First-principles data

Q: What does r²SCAN+rVV10 give for orthorhombic Pca2₁ HfO₂ ((111) thin film under -2% biaxial strain)?
A: The average volume per cation is 32.32 Å3, the mean displacement of the anions along the polar axis from the cubic fluorite positions is 0.300 Å and the σ_in-plane, mean (+ tensile, − compressive) is -9.2 GPa.

Task: estimate the harmonic transition-state theory on optB88-vdW//rev-vdW-DF2 result for bond cleavage in MoO₂* yielding MoO* and O* on the Mo/N-terminated (001) facet of β-phase Mo₂N (remark: the same calculation in rev-vdW-DF2 missed its lab check on barriers).
Answer: lg(k_fwd/s⁻¹) at 200 °C -6.1, lg(k_fwd/s⁻¹) at 300 °C -2.8, lg(k_fwd/s⁻¹) at 400 °C -0.4 and log₁₀(k_−1/s⁻¹), reverse step, per site with θ = 1 for each reacting adsorbate, T = 300 °C 9.7

Q: What does transition-state theory on r²SCAN-D4//PBE0-D3(BJ) give for the gas-phase reaction SiF4 + H2O → SiF3(OH) + HF (remark: not checked against measurements; the barrier from the reactants' complex may be much higher)?
A: The decadic logarithm of the rate per molecule (s⁻¹) at T = 200 °C with 100 Pa of the co-reactant is -6.3, the decadic logarithm of the rate per molecule (s⁻¹) at T = 300 °C with 100 Pa of the co-reactant is -4.6 and the decadic logarithm of the rate per molecule (s⁻¹) at T = 400 °C with 100 Pa of the co-reactant is -3.4.

Task: estimate the r²SCAN ΔSCF on r²SCAN+rVV10 geometries result for a C atom (in C6H18HfMgN3O; bonded to 3 H and N; one of 6 alike) of the adsorbed product of the step Mg-O-H* + Hf(NMe2)4 → Mg-O-Hf(NMe2)3* + HNMe2 (earlier: MgCp2 binds at O-H and loses Cp as CpH, then H2O replaces the grafted group's Cp with OH, releasing CpH) on OH-terminated α-cristobalite SiO₂(101) bearing 4.9 single Si–OH groups per square nanometer (surface coverage 0.61 nm⁻²) (remark: its lab check passed, but had no case like this; the product may have lower forms).
Answer: C 1s core-level binding energy (CLBE, from the surface's pre-adsorption vacuum level, aligned to one measured peak) 291.43 eV

Task: estimate the GGA-PBEsol result for ScNiSn (Pnma) (r2SCAN-optimized geometry with lattice parameters b < a < c).
Answer: ballistic-limit conductance per cross-sectional area, current crossing the (001) plane 0.319 ×10¹⁵ S/m², ballistic-limit conductance per cross-sectional area, current crossing the (100) plane 0.439 ×10¹⁵ S/m², ballistic-limit conductance per cross-sectional area, current crossing the (010) plane 0.516 ×10¹⁵ S/m², ballistic-limit conductance per cross-sectional area, current crossing the (110) plane 0.491 ×10¹⁵ S/m², ballistic-limit conductance per cross-sectional area, current crossing the (101) plane 0.401 ×10¹⁵ S/m² and ballistic-limit conductance per cross-sectional area, current crossing the (011) plane 0.479 ×10¹⁵ S/m²

Task: estimate the LAK on r²SCAN geometries result for an In atom (bonded to 6 O; 3.44 Å from the defect) at an O vacancy (charge 0; the missing O was bonded to 3 Ga; nearest metals Ga at 1.7 Å, Ga at 1.9 Å, Ga at 2.4 Å, Ga at 2.8 Å and Zn at 3.3 Å) in InGaZnO₄ (amorphous, quench rate = 3 K/ps) (remark: such values missed their lab check, which had only other elements; a learned potential made the glass).
Answer: ¹¹⁵In C_Q 186 MHz

Q: What does r²SCAN+rVV10 give for a freestanding ZrO₂ membrane with (111) faces and 5 cation layers, derived from the monoclinic P21/c polymorph (both in-plane lattice parameters strained by +3%, bare faces) (remark: the same calculation in HSE06 missed its lab check; the k-mesh can miss a band edge)?
A: The depth of the bulk valence band maximum below the average of the two surface vacuum levels is 7.02 eV.

Task: estimate the transition-state theory on rev-vdW-DF2//r²SCAN+rVV10 result for the reaction Si2H5* + H* → SiH2* + SiH4(g) (elimination from an adsorbed fragment; the group's SiH3 leaves with the other site's H) at neighbouring atoms of two dimers in one row (Si-Si2H5 and Si-H) on otherwise H-covered Si(001) with a (2×1) reconstruction (surface cell area 2.36 nm²) (remark: not checked against measurements).
Answer: log10 of the rate constant in s⁻¹ at 400 °C -4.3, log10 of the rate constant in s⁻¹ at 600 °C -0.1, log10 of the rate constant in s⁻¹ at 800 °C 2.6 and log10 of the rate constant in s⁻¹ at 1000 °C 4.4

Task: estimate the HSE result for lutetium-doped wurtzite Ga₀.₇₅Sc₀.₂₅N (16.7% of cation sites) (stress-free, Ga₂₈Sc₁₂Lu₈N₄₈ SQS supercell, one configuration) (remark: not checked against measurements).
Answer: ε_⊥^S (static, E ⊥ c) 10.48 and ε_33^S (static) 14.05

Task: estimate the r²SCAN+rVV10 with HSE06 band edges result for an In-for-Sb substitution in orthorhombic Sb₂Se₃ (Pnma) (at the 4c position, 5 × Se at ⟨d⟩ = 2.84 Å, under the growth limit most favourable to the dopant (Δμ_In = -1.01 eV, Δμ_Sb = 0 eV, zero = pure element)) (remark: not checked against measurements).
Answer: E_form at the VBM (q = 0) 0.48 eV and energy of defect formation with the Fermi level at the gap centre 0.48 eV

Task: estimate the r²SCAN-D4//ωB97X-D3(BJ) result for H atom loss from gaseous TeHI to form TeI (remark: not checked against measurements).
Answer: BDE at 0 K 2.44 eV

Task: estimate the CCSD(T)//ωB97X-D3(BJ) result for the gas-phase ion-pair formation e⁻ + AlEt → Al⁺ + C2H5⁻ + e⁻ (remark: not checked against measurements).
Answer: thermochemical threshold at 0 K 8.96 eV

Task: estimate the r²SCAN+rVV10 result for atomic N adsorbed on bare bixbyite Y2O3(111) (coverage of 0.52 nm⁻²).
Answer: E_def,surf 0.42 eV, interaction energy (E_int) of the distorted fragments, adsorbate and surface -2.36 eV, nonlocal dispersion contribution to the adsorption energy -0.09 eV, ΔZPE of adsorption 0.08 eV and highest harmonic wavenumber of the adsorbate 921 cm-1

Q: What does HSE06 on r²SCAN geometries give for an In atom (bonded to 6 O at 2.10 to 2.40 Å) in amorphous In-Ga-Zn-O (In:Ga:Zn = 4:1:1) (no defects, quench #3) (remark: such values missed their lab check, which had only other elements; a learned potential made the glass)?
A: The ¹¹⁵In C_Q is 164 MHz.

Task: estimate the RPBE on r²SCAN+rVV10 geometries result for one Ru atom on free-standing monolayer h-BN with a divacancy (remark: the same calculation in r2SCAN+rVV10 missed its lab check; the saddle is unconfirmed).
Answer: transition-state energy relative to the isolated atom, for passage through the sheet -6.39 eV and energy of the penetration transition state referenced to the adatom on the pristine sheet -6.05 eV

Q: What does LAK + Boltzmann transport with a constant mean free path give for PdAl₂ (Fm3̄m) (r²SCAN geometry) (remark: the same calculation in r2SCAN missed its lab check)?
A: The ordinary R_H at 295 K (low-field limit, negative if electron-like) is 0.542 ×10⁻¹⁰ m³/C.

Q: What does rev-vdW-DF2 give for the reaction Ru(acac)* + O* → Ru* + CH3C(O)2CHC(CH3)O* on Ru(10-11) (acac: acetylacetonate) (remark: this method puts whole depositions too far uphill; close to its periodic image, so may depend on the cell's size)?
A: The ΔE of reaction with adsorbates at infinite separation is 0.73 eV.

Q: What does r²SCAN give for a C DB backed by three Si atoms near the interface of SiO₂ with the polar faces of 4H-SiC, interface model 3 (0.8 Å into the 4H-SiC from interface 2, the C face, (000-1), of 4H-SiC against SiO2, total charge +1, reaction: C-H → bare C + H in a nearby bond) (remark: one path at one site in one model; the bonds that change differ from those named; only H's modes are counted; the same calculation in HSE06 missed its lab check)?
A: The forward-barrier shift from zero-point motion with hydrogen is -0.146 eV, the change in forward barrier height due to zero-point energy, deuterated is -0.104 eV, the zero-point energy correction to the reverse barrier for hydrogen is -0.120 eV, the zero-point vibrational energy correction to the reverse activation barrier, deuterium isotope is -0.085 eV, the reaction ZPE change, products minus reactants, with ¹H is -0.026 eV and the zero-point energy contribution to ΔE of reaction, with deuterium is -0.018 eV.

Task: estimate the r²SCAN result for an O atom (bonded to 1 In, 1 Ga and 2 Zn; 3.90 Å from the defect) at an O vacancy holding one H (charge +1; as H on metal; the missing O was bonded to 2 In, 1 Ga and 1 Zn; nearest metals Zn at 1.8 Å, In at 2.0 Å, In at 2.1 Å, Ga at 2.8 Å and Ga at 3.5 Å) in amorphous In-Ga-Zn oxide (In:Ga:Zn = 3:1:2) (remark: such values missed their lab check; a learned potential made the glass).
Answer: ¹⁷O quadrupolar coupling constant C_Q -2.48 MHz and EFG asymmetry parameter η 0.16

Q: What does HISS give for the hydrogen interstitial (H_i) in the vicinity of the Si(001)–SiO₂ interface (structural model 2) (7.3 Å into Si from interface 1, 2 Si bonds at q = +1, 1 Si bonds at q = -1) (remark: one site in one model; its depth differs with its charge; the same calculation in HSE06 missed its lab check)?
A: The Hubbard U of the defect level, U_eff, with q = 0 as the middle charge state is -0.28 eV.

Q: What does LAK on r²SCAN geometries give for a Ga atom (bonded to 5 O; to 4 O without the defect; 3.21 Å from the defect) at an O vacancy (charge 0; the missing O was bonded to 1 In and 2 Ga; nearest metals Ga at 1.6 Å, Ga at 1.8 Å, In at 2.2 Å, Ga at 3.2 Å and Ga at 3.5 Å) in amorphous In-Ga oxide (In:Ga = 1:2) (remark: such values missed their lab check; a learned potential made the glass)?
A: The ⁷¹Ga QCC (C_Q) is 16.7 MHz.

Q: What does r²SCAN+rVV10//rev-vdW-DF2 give for AlFI₂/γ-TiAl(110) (Al-terminated) (remark: the same calculation in rev-vdW-DF2 missed its lab check; some starts fell apart, so it may be short-lived; the slab's lower magnetic state isn't used)?
A: The adsorbate binding energy (negative = attractive) is -2.56 eV and the E_form using solid Al and HF, HI and H₂ gases as references is -5.71 eV.

Q: What does CCSD(T)//PBE0-D3(BJ) give for the gas-phase reaction TeEt2 + H2O → TeEt(OH) + C2H6 (remark: not checked against measurements; the barrier from the reactants' complex may be much higher)?
A: The one-step activation enthalpy at 298 K relative to the separated reactants is 270.6 kJ/mol.

Task: estimate the r²SCAN+rVV10 result for the reaction HfCp(NMe2)3 → C11H22HfN3* + H* (by C-H scission; HfCp(NMe2)3 = (cyclopentadienyl)tris(dimethylamido)hafnium) at a full inhibitor layer of benzotriazole (bound by benzotriazole → C6H5N3*; 2.0 per nm²), less one molecule per cell, on clean W(110) surface (1.48 nm² surface unit cell) (remark: not checked against measurements).
Answer: transition-state level, with the zero of energy at the separated reactants -1.28 eV, E_a from the adsorbed state 1.13 eV, shift of the transition-state energy by the inhibitor, inhibited less uninhibited surface, each at its best site 1.93 eV and reaction energy from the separated reactants to the adsorbed products -2.51 eV

Q: What does r²SCAN + T-matrix and Boltzmann transport give for interstitial F in α-Al2O3 (R-3c) (charge -1, no free-carrier scattering, 1e20 defects/cm³, averaged over directions) (remark: this method missed its lab check on dopants that give free carriers; the defect's scattering is probably a little low)?
A: The lattice thermal conductivity (T = 300 K, boundary mean free path Λ_b = 20 nm) is 11.4 W m-1 K-1, the lattice thermal conductivity (T = 300 K, boundary mean free path Λ_b = 100 nm) is 18.4 W m-1 K-1 and the lattice thermal conductivity (T = 300 K, boundary mean free path Λ_b = 1000 nm) is 27.4 W m-1 K-1.

Task: estimate the LAK on r²SCAN geometries result for an O atom (bonded to 1 In and 2 Ga; 3.73 Å from the defect) at interstitial H (charge -1; as a hydroxyl; nearest metals Zn at 2.4 Å, Ga at 2.5 Å, In at 2.5 Å, In at 3.0 Å and Ga at 3.2 Å) in amorphous In-Ga-Zn oxide (In:Ga:Zn = 2:2:1) (remark: such values missed their lab check; a learned potential made the glass; it may ionize in a larger cell; metals trap two of the electrons, and in HSE06 such forms are almost never as stable as charge +1; the sign means little, as η is near 1).
Answer: ¹⁷O quadrupolar coupling constant C_Q -3.83 MHz

Q: What does transition-state theory on r²SCAN+rVV10 give for the reaction Mo(CO)6 → Mo(CO)6* (between the inhibitors) at a full inhibitor layer of C6H6 (bound by C6H6 → C6H5* + ½ H2; 2.6 per nm²) on clean Mo(110) surface (cell footprint 1.54 nm², gas pressure set to 10 Pa) (remark: not checked against measurements; from a constrained structure, not a true saddle; the inhibitors move aside, over an unknown barrier; the top may be a constrained point on the way into the layer; with estimated vibrations)?
A: The Arrhenius activation energy for reaction from the adsorbed state (250 °C) is 0.74 eV, the log10 of the attempt frequency for reaction from the adsorbed state in s⁻¹ at 250 °C is 10.8, the decadic logarithm of the rate coefficient in s⁻¹ for reaction out of the adsorbed state at 250 °C is 3.6, the log10(k_rev/s⁻¹) at 250 °C is -14.9 and the log10 of the reaction probability at 250 °C is -8.4.

Task: estimate the r²SCAN result for tetragonal (P42/nmc) Hf₀.₅Zr₀.₅O₂ doped with Ge on 3.12% of the cation sites, plus uncompensated vacancies on 1.56% of the O sites (stress-free, Zr₁₆Hf₁₅GeO₆₃ SQS supercell, one configuration) (remark: not checked against measurements; the tetragonal cell is distorted, and is tetragonal only on average).
Answer: pseudocubic short-axis length 5.082 Å, pseudocubic lattice parameter b_pc, with a_pc ≤ b_pc ≤ c_pc 5.088 Å and longest cell edge in the pseudocubic setting 5.213 Å

Q: What does r²SCAN-D4//ωB97X-D3(BJ) give for gaseous TiCpCl2 (name: dichloro(cyclopentadienyl)titanium) (remark: not checked against measurements)?
A: The vertical ionization energy is 7.60 eV, the IE_ad is 7.53 eV, the electron affinity (vertical) is 1.05 eV, the adiabatic electron affinity is 1.36 eV and the anion vertical detachment energy is 1.63 eV.

Q: What does LAK on r²SCAN geometries give for the nearest metal to an H on metal at an O vacancy holding two H (charge 0) in indium zinc oxide (amorphous, 1 In per 2 Zn) (remark: such values missed their lab check; a learned potential made the glass)?
A: The site-averaged magnitude of the ⁶⁷Zn NMR quadrupolar coupling C_Q (4 such Zn sites) is 19.3 MHz, the min abs(C_Q) of ⁶⁷Zn over 4 sites where the atom is Zn is 14.5 MHz, the largest absolute ⁶⁷Zn quadrupole coupling constant C_Q among 4 sites occupied by Zn is 23.3 MHz and the site-to-site variation in the absolute ⁶⁷Zn quadrupole coupling constant C_Q (1σ, 4 zinc sites) is 4.4 MHz.

Q: What does r²SCAN+rVV10 give for boron-doped wurtzite GaN (4.17% of cation sites) ((0001) film, +3% biaxial strain, one Ga₄₆B₂N₄₈ SQS) (remark: not checked against measurements)?
A: The lattice constant a is 3.245 Å and the cell parameter c is 5.060 Å.

Task: estimate the r²SCAN+rVV10 result for (2,4-dimethylpentadienyl)(ethylcyclopentadienyl)ruthenium adsorbed on Si0.5Ge0.5(100)-(2×1), with one H on each dimer atom (coverage 0.82 per nm², intact) (remark: one random arrangement of the alloy).
Answer: E_def,surf 0.01 eV, adsorbate deformation energy 0.02 eV, interaction energy (E_int) of the distorted fragments, adsorbate and surface -0.62 eV and nonlocal dispersion contribution to the adsorption energy -0.50 eV